Computed values

[a collision-limit estimate on r2SCAN-D4//PBE0-D3(BJ)] gas-phase reaction WO2F2 → WOF2 + O (remark: not checked against measurements): log₁₀ of the upper-bound high-pressure-limit rate coefficient in s⁻¹ at 200 °C = -60.6, log₁₀ of the upper-bound high-pressure-limit rate coefficient in s⁻¹ at 300 °C = -46.9, log₁₀ of the upper-bound high-pressure-limit rate coefficient in s⁻¹ at 400 °C = -37.3
[DFT (r2SCAN)] Cs5 Hg19 (space group I4/m), r2SCAN lattice parameters and atomic positions: Sharvin conductance per unit area through the (001) plane = 0.115 ×10¹⁵ S/m², Sharvin conductance per unit area through the (100) plane = 0.183 ×10¹⁵ S/m², Sharvin conductance per unit area through the (110) plane = 0.181 ×10¹⁵ S/m², Sharvin conductance per unit area through the (101) plane = 0.158 ×10¹⁵ S/m², Sharvin conductance per unit area through the (111) plane = 0.166 ×10¹⁵ S/m²
[RPBE] O diffusion along the Σ3 (110) twist grain boundary in bcc Mo (remark: the same calculation in r2SCAN missed its lab check): Em of interstitial O along [1-12] = 0.80 eV, Em of interstitial O along [1-1-1] = 0.87 eV
[one-shot HSE06 on r2SCAN+rVV10 orbitals and geometries] t-ZrO2 (100) slab in vacuum (P42/nmc, 8 cation layers), indexed with a = 3.6 Å, b = 3.6 Å, c = 5.2 Å, clean slab biaxially strained by +3% (remark: not checked against measurements; the film left that phase as it relaxed, and what it became depends on the search; the k-mesh can miss a band edge): ionization energy averaged over both surfaces = 6.95 eV, depth of the conduction band minimum below the vacuum level, averaged over both faces = 1.55 eV, calculated VBM–CBM gap (counting any surface states) = 5.40 eV
[DFT (r2SCAN)] bixbyite indium sesquioxide (space group Ia-3), N replacing O neighboring W replacing In, charge state +2, at the In site coordinated by 6 O at 2.13–2.23 Å: O Bader charge (one atom, 3.2 Å from the defect center) = -1.28 e, ⟨q_Bader⟩ over 2 O atoms at 3.5 Å from the defect centre = -1.27 e, O Bader charge (one atom, 3.6 Å from the defect center) = -1.28 e, ⟨q_Bader⟩ over 2 O atoms at 3.7 Å from the defect centre = -1.28 e, In Bader charge (one atom, 3.7 Å from the defect center) = 1.94 e, O Bader charge (one atom, 3.8 Å from the defect center) = -1.28 e
[RPBE] single manganese atom on the (100) face of copper (remark: the same calculation in r2SCAN+rVV10 missed its lab check on barriers): minimum activation energy for surface diffusion by hopping = 0.409 eV, surface exchange barrier = 0.738 eV
[r2SCAN with a full core hole] a-InGaZnO (In:Ga:Zn = 3:1:2), hydroxyl's O at interstitial H (charge +1) (remark: such values missed their lab check; a learned potential made the glass; some sites include a lasting rearrangement of the glass): O K-edge XAS leading-edge position at a cross section of 0.25 Mb, averaged across 16 absorbing sites, with 1 eV broadening and energies calibrated to the measured ZnO peak = 533.44 eV, minimum O K-edge absorption onset over 16 sites (cross-section threshold 0.25 Mb, 1 eV broadening, calibrated to the measured ZnO peak) = 532.97 eV, max E_onset of the O K edge (16 sites, σ_abs = 0.25 Mb, broadening 1 eV, aligned to exp. ZnO peak) = 534.11 eV, O K-edge NEXAFS onset scatter (1σ, N = 16 sites) = 0.34 eV, mean E_onset at the O K edge (6 sites bonded to 2 In + 1 Zn, threshold 0.25 Mb, broadening 1 eV, calibrated to expt. ZnO peak) = 533.35 eV, mean O K-edge absorption onset over the 3 sites bonded to 3 In (cross-section threshold 0.25 Mb, 1 eV broadening, calibrated to the measured ZnO peak) = 533.23 eV
[ωB97M-V//PBE0-D3(BJ)] gas-phase reaction Sn(tBu)(NMe2)3 + NH3 → Sn(tBu)(NH2)(NMe2)2 + HNMe2 (remark: not checked against measurements): reaction enthalpy ΔHr at T = 298 K = -1.0 kJ/mol, ΔG_rxn at 298 K and 1 bar = -11 kJ/mol, ΔG_rxn at 500 K and 1 bar = -20 kJ/mol, ΔG_rxn at 700 K and 1 bar = -28 kJ/mol